According to r2SCAN+rVV10, Mg3K4Rb2Si3Te6Se6 (#113) has an incompressibility of 24 GPa.
According to r²SCAN, PaNdO4 (#123) (remark: 4f levels left out) has a calculated energy gap of 2.56 eV.
According to r2SCAN+rVV10, NaCdIn3P6S18 (#146) has a rigidity modulus of 13 GPa and a modulus of elasticity of 33 GPa.
According to HSE, Zn5Te4S (Imm2) has a calculated energy gap of 1.97 eV.
According to r²SCAN, MnNiRh2Ga2 (Immm) has a V/N of 13.2 Å^3/atom.
At the DD-r2SCANH with spin-orbit coupling level, MgTiGe3O9 (P-1) shows a DD-r2SCANH minimum direct gap minus fundamental gap of 0.06 eV.
According to r²SCAN, Al2GaSc3ZnO10 (#15) has a decomposition energy ΔEd (compound minus competing phases) of 39 meV per atom.
At the r2SCAN+rVV10 level, the (01-15) surface of Pb3Te4 (R-3m) shows a surface energy σ of 0.27 J/m².